DFT results

transition-state theory on r²SCAN+rVV10 run on (110) surface of tantalum carrying 3.3 F per nm² on the terrace, etch step *TaO + *F → TaOF(g) (the Ta is an adatom, and takes F from the terrace), simulation cell with a 1.23 nm² cross-section parallel to the surface (remark: not checked against measurements; a higher saddle may lie on the way; the products lie above the transition state) finished: log10(k [s⁻¹]) of the activated step at 25 °C = 2.5, log10(k [s⁻¹]) of the activated step at 250 °C = 6.8, log10(k [s⁻¹]) of the activated step at 600 °C = 9.2
r²SCAN on PBEsol geometries run on Ir in Fm-3m, randomly placed Ti atoms on Ir sites, 5.8 per 100 lattice sites finished: approximate Ir share of the projected DOS at the Fermi level = 97 %, approximate Ti share of the projected DOS at the Fermi level = 3 %